| crystal | system | method | remark | ¹⁷O quadrupolar coupling constant C_Q [MHz] | asymmetry parameter η of the electric field gradient tensor |
|---|---|---|---|---|---|
| low-density amorphous InGaZnO4 (4.75 g/cm³) | O atom (bonded to 1 In and 2 Zn; 2.84 Å from the defect) at an O vacancy holding two H (charge +2; as one H on metal and a hydroxyl; the missing O was bonded to 1 Ga and 2 Zn; nearest metals Ga at 1.8 Å, Zn at 2.5 Å, Zn at 2.8 Å, In at 3.1 Å and Ga at 3.7 Å) | r2SCAN meta-GGA | such values missed their lab check; a learned potential made the glass | 4.93 | 0.48 |